Calculated properties

We ran HSE06 on RuIrScAs2 (F222) and found that its density of states within about 0.4 eV of the Fermi energy is 0.300 states/eV per atom. We ran r²SCAN on substitutional molybdenum on the niobium site in Co5Nb (F-43m) (1 in every 4 substituted) (remark: doubtful) and found that its density of states within about 0.4 eV of the Fermi energy is 1.146 states/eV per atom, its spin polarisation near the Fermi level is -54.24 %, its net spin magnetisation per cell is 29.65 μ_B and its maximum spin magnetic moment on a single atom is 1.757 μ_B. We ran r²SCAN on ordered La7In0.5Al0.5 (P4/mmm) and found that its density of states within about 0.4 eV of the Fermi energy is 1.319 states/eV per atom. When substitutional phosphorus on the nitrogen site (next to 3 Hf and 3 Sc) in HfSc2N3 (P-3m1) (1 in every 12 substituted) is calculated with r2SCAN+SOC, the density of states within about 0.4 eV of the Fermi energy is 0.182 states/eV per atom. We ran HSE12 on a neutral Zn vacancy (site 2 of 3) in Ag6Zn6Sn (C2/m) (26-atom cell) and found that its density of states within about 0.4 eV of the Fermi energy is 0.238 states/eV per atom. We ran r²SCAN on Al substituting for Pt (site 3 of 4) in WPt9In2 (P4/mmm) (1 in 18) and found that its density of states within about 0.4 eV of the Fermi energy is 0.516 states/eV per atom. We ran rVV10 on V3TaTe8 (P-6m2) and found that its density of states within about 0.4 eV of the Fermi energy is 0.663 states/eV per atom, its spin polarisation near the Fermi level is -5.48 % and its maximum spin magnetic moment on a single atom is 1.045 μ_B. We ran PBEsol on TaAg3Pt5 (Imm2) and found that its density of states within about 0.4 eV of the Fermi energy is 0.344 states/eV per atom. When MoSi2-type AlCr2 is calculated with HSE06, the density of states within about 0.4 eV of the Fermi energy is 0.470 states/eV per atom. When Sn4IrNi3La2 (P-4m2) is calculated with rev-vdW-DF2, the density of states within about 0.4 eV of the Fermi energy is 0.656 states/eV per atom. When PdNb2S2Se4 (C2/m) is calculated with optB88-vdW, the density of states within about 0.4 eV of the Fermi energy is 0.211 states/eV per atom. We ran r²SCAN on substitutional scandium on the titanium site (site 1 of 2) in CrV2Ti3C6 (C2/m) (1 in every 6 substituted) and found that its density of states within about 0.4 eV of the Fermi energy is 0.327 states/eV per atom, its spin polarisation near the Fermi level is 17.69 %, its net spin magnetisation per cell is 4.044 μ_B and its maximum spin magnetic moment on a single atom is 1.936 μ_B.